{"formula": "NiPtFeMn", "sg": "Pmmm", "xc": "PBE", "remark": "not the ground state; doubtful: it includes the strain energy of another functional's geometry", "formation energy [eV atom⁻¹]": -0.1}
{"formula": "ε-CoSi", "xc": "PBE", "formation energy [eV atom⁻¹]": -0.6, "experiment": "formation enthalpy -24 kcal/mol, or -0.52 eV/atom (FeSi type)"}
{"formula": "ordered SnS0.5Se1.5", "sg": "P3m1", "xc": "r²SCAN+D3(BJ)+SOC", "remark": "doubtful: it includes the strain energy of another functional's geometry", "formation energy [eV atom⁻¹]": -0.5}
{"formula": "ordered In0.75Al0.25Bi", "sg": "P3m1", "xc": "PW91", "remark": "doubtful: it includes the strain energy of another functional's geometry", "formation energy [eV atom⁻¹]": 0.0}
{"formula": "CoIrRuTa", "sg": "Pmmm", "xc": "PBE", "formation energy [eV atom⁻¹]": -0.4}
{"formula": "ordered Sn0.25Ge0.25Si0.5P", "sg": "I-4", "xc": "PBEsol", "formation energy [eV atom⁻¹]": 0.1}
{"formula": "Zn2MgO3", "sg": "P21/m", "xc": "r²SCAN+rVV10", "remark": "doubtful: it includes the strain energy of another functional's geometry", "formation energy [eV atom⁻¹]": -2.1}
{"formula": "PtCo4Fe5", "sg": "P4/mmm", "xc": "SevenNet-0 (machine-learned potential)", "remark": "doubtful: it relaxed to a cell whose proportions differ from the given one's by over 8%", "formation energy [eV atom⁻¹]": -0.1}
{"formula": "Pb2CdPdLi4", "sg": "R3m", "xc": "PET-OMAD-S (machine-learned potential)", "formation energy [eV atom⁻¹]": -0.4}
{"formula": "ordered Sc0.6Ga0.2Al0.2N", "sg": "Cm", "xc": "PBE", "remark": "doubtful: it includes the strain energy of another functional's geometry", "formation energy [eV atom⁻¹]": -1.4}
{"formula": "Ti2NiCoO6", "sg": "R3", "xc": "PBE+U", "formation energy [eV atom⁻¹]": -2.6}
{"formula": "Zr2BiKO6", "sg": "Amm2", "xc": "PBE", "remark": "doubtful: it includes the strain energy of another functional's geometry", "formation energy [eV atom⁻¹]": -2.6}
{"formula": "α-IrNa2O3", "xc": "PBEsol", "formation energy [eV atom⁻¹]": -1.3}
{"formula": "Sn2SeO3", "sg": "R-3m", "xc": "PBEsol", "formation energy [eV atom⁻¹]": -1.3}
{"formula": "Ga3Ni2", "sg": "P-3m1", "xc": "PBE", "formation energy [eV atom⁻¹]": -0.4}
{"formula": "K5LiSe3", "sg": "P-62m", "xc": "r2SCAN", "formation energy [eV atom⁻¹]": -1.2}
{"formula": "InFeF5", "sg": "Cmcm", "xc": "PBE+U", "formation energy [eV atom⁻¹]": -2.7}
{"formula": "ordered Hf0.8Zr0.2S0.4Se1.6", "sg": "P-3m1", "xc": "PBEsol", "remark": "doubtful: it includes the strain energy of another functional's geometry", "formation energy [eV atom⁻¹]": -1.4}
{"formula": "Pd2CoTi3Ge3", "sg": "Amm2", "xc": "LDA", "remark": "doubtful: it includes the strain energy of another functional's geometry", "formation energy [eV atom⁻¹]": -0.7}
{"formula": "TiFe2BaO6", "sg": "R3", "xc": "r2SCAN", "formation energy [eV atom⁻¹]": -2.4}
{"formula": "MnCuS2", "sg": "R-3m", "xc": "SevenNet-0 (machine-learned potential)", "remark": "not the ground state", "formation energy [eV atom⁻¹]": -0.3}
{"formula": "TaAu3Se3S", "sg": "R3m", "xc": "RPBE", "remark": "doubtful: it includes the strain energy of another functional's geometry", "formation energy [eV atom⁻¹]": -0.3}
{"formula": "AgPt2IrMo4", "sg": "Pmm2", "xc": "r²SCAN+rVV10", "formation energy [eV atom⁻¹]": -0.1}
{"formula": "BiCa2Cl", "sg": "P3m1", "xc": "LDA", "remark": "doubtful: it includes the strain energy of another functional's geometry", "formation energy [eV atom⁻¹]": -1.5}
{"formula": "ordered Sc0.5Al0.5N", "sg": "R-3m", "case": "R-3m order with 38% unlike pairs", "xc": "PBEsol", "formation energy [eV atom⁻¹]": -1.7}
{"formula": "ordered PbS0.5Se0.5", "sg": "P4/mmm", "xc": "rSCAN", "formation energy [eV atom⁻¹]": -0.7}
{"formula": "Ca2BaF6", "sg": "P-3m1", "xc": "RPBE", "remark": "doubtful: it includes the strain energy of another functional's geometry", "formation energy [eV atom⁻¹]": -3.7}
{"formula": "CsCl-type TlI", "xc": "PW91", "formation energy [eV atom⁻¹]": -0.7, "experiment": "TlI (II, Cmcm): formation enthalpy -124 kJ/mol (298 K)"}
{"formula": "ordered TaReS2.5Se1.5", "sg": "Pm", "xc": "PBE+D3(BJ)", "formation energy [eV atom⁻¹]": -0.9}
{"formula": "Ag2AuCo", "sg": "Pmm2", "case": "spins ferromagnetic", "xc": "LDA", "remark": "doubtful: it includes the strain energy of another functional's geometry", "formation energy [eV atom⁻¹]": 0.3}
{"formula": "NiCo2RuSi8", "sg": "P2/m", "xc": "PBE", "formation energy [eV atom⁻¹]": -0.4}
{"formula": "TiTa2W2C5", "sg": "Imm2", "xc": "PBEsol", "formation energy [eV atom⁻¹]": -0.4}